First-principles data

With r²SCAN on r²SCAN+rVV10 geometries, we obtain for a C atom (in C4H12N2Sb; bonded to 3 H and N; one of 4 alike) of the adsorbed product of the step O-H* + Sb(NMe2)3 → O-Sb(NMe2)2* + HNMe2 on hydroxylated α-Al2O3(0001) (15.3 bridging OH/nm²) (areal coverage of 0.73 per square nanometer) (remark: the product may have lower forms) a Bader atomic charge q(C) in the electronic ground state of 0.35 e and a CLS_max − CLS_min for C 1s over like atoms (initial state) of 0.30 eV.
With r²SCAN on r²SCAN+rVV10 geometries, we obtain for a C atom (in C4H10N; bonded to 3 H and C; one of 2 alike) of the adsorbed product of the step SiH2(NEt2)2 → SiH2(NEt2)* + NEt2* on bare (100) face of TiN (areal coverage of 0.86 per square nanometer) (remark: the program warned about the relaxation's electronic state; the product may have lower forms; the hole is probably overscreened in this small cell) an atoms-in-molecules (AIM) charge on C with the core vacancy present and its charge counted of -1.11 e and an increase in the adsorbate's Bader electron population with the core hole (an overestimate of the charge transfer) of 0.59.
Calculations on a C atom (bonded to H, O and 2 C; one of 4 alike) of intact adsorbed Ti(OiPr)4 on clean, distorted cubic TaN(100) surface (areal coverage of 0.65 per square nanometer) with r²SCAN on r²SCAN+rVV10 geometries (remark: the thin slab distorts; the surface is metastable, as it has a lower form; the hole is probably overscreened in this small cell) yield an atoms-in-molecules (AIM) charge on C with the core vacancy present and its charge counted of -0.56 e and an increase in the adsorbate's Bader electron population with the core hole (an overestimate of the charge transfer) of 0.55.
With r²SCAN on r²SCAN+rVV10 geometries, we obtain for a surface C atom (bonded to 3 H, and to C of the adsorbate; 2.0 Å above the adsorbate-free surface's top heavy atom) beside reacted NiCp2 (turned into C11H13Ni (with CH3 from the slab, on Si)) on (101)-oriented α-cristobalite SiO2 with surface concentrations of 2.4 × 10¹⁴ OSi(CH3)3/cm² and 2.4 × 10¹⁴ OH/cm² (areal coverage of 0.61 per square nanometer) (remark: one of several forms of this termination; other products may be lower) a Bader atomic charge q(C) in the electronic ground state of -0.01 e and an atoms-in-molecules (AIM) charge on C with the core vacancy present and its charge counted of -1.10 e.